First-principles data

Q: What does HSE06 (relaxed in HSE06) + transition-state theory with r2SCAN prefactors give for H interstitial in amorphous In-Ga-Zn-O (In:Ga:Zn = 1:1:2) (162-atom sample no. 4) (remark: a learned potential made the glass; the activation energy is too high, to judge by measurements)?
A: The log10 defect diffusivity (cm²/s), 400 °C, E_F at conduction band minimum, trapping at q = -1 is -12.7.

Task: estimate the ωB97M-V//r2SCAN+rVV10 result for the reaction Cl* + Ge2H6 → H* + GeH2(GeH3)Cl on silicon (100) surface, 2×1 dimer reconstruction, with one chlorine atom on each dimer atom (1.18 nm² cell) (remark: r2SCAN+rVV10 missed its lab check on barriers).
Answer: reaction barrier from the adsorbed state 1.52 eV and transition-state energy referenced to the reactants at infinite separation 1.23 eV

Task: estimate the scalar-relativistic Hartree-Fock result for a single gas-phase pair of neutral O and As atoms (lowest electronic state found, relative to the separate atoms) (remark: not checked against measurements).
Answer: E_int at R = 1 Å 36.72 eV, E_int at R = 1.1 Å 18.97 eV, E_int at R = 1.2 Å 8.740 eV, E_int at R = 1.3 Å 3.111 eV and E_int at R = 1.4 Å 0.264 eV

Task: estimate the RPBE on rescaled r2SCAN geometries result for O trapped at a vacancy of Ti in Ti2AlC [P63/mmc] (O next to 3 Ti, one Al atom moved from its own site to a site of Ti, including the vacancy's formation, O taken from H2O with release of H2, removed Ti referred to the pure element) (remark: not checked against measurements).
Answer: solution energy E_sol excluding zero-point energy 2.59 eV and heat of solution with the ZPE correction calculated in r2SCAN 2.37 eV